DFT results

Q: What does r2SCAN+rVV10 give for La3CSe2 (Fddd)?
A: The E_f is -1.6 eV/atom.

Task: estimate the r2SCAN result for SrLa5Ag6 (#65).
Answer: E_f -0.3 eV/atom

Q: What does r2SCAN+rVV10 give for AlHSe (#58)?
A: The E_f is -0.6 eV/atom.

Task: estimate the r2SCAN+rVV10 result for SnCl4·3H2O (#14).
Answer: E_f -1.2 eV/atom

Q: What does r2SCAN+rVV10 give for C15H16BrNO4 (#4)?
A: The E_f is -0.3 eV/atom.

Task: estimate the r2SCAN result for Hf4Co2In4Sn (#10).
Answer: E_f -0.3 eV/atom

Task: estimate the r2SCAN result for Ru5GaAl6 (#71).
Answer: E_f -0.7 eV/atom

Q: What does r2SCAN+U give for Sr2Ni(PO4)2 (#14)?
A: The E_f is -2.8 eV/atom.

Q: What does r2SCAN give for Tm2Mn12P7 (#174)?
A: The E_f is -0.8 eV/atom.

Task: estimate the r2SCAN result for Mg15Ag (#187).
Answer: E_f 0.0 eV/atom

Task: estimate the r2SCAN result for Ca2LaCu9 (#166).
Answer: E_f -0.1 eV/atom

Task: estimate the r2SCAN+U result for CuNi2TeO6 (P1).
Answer: E_f -1.1 eV/atom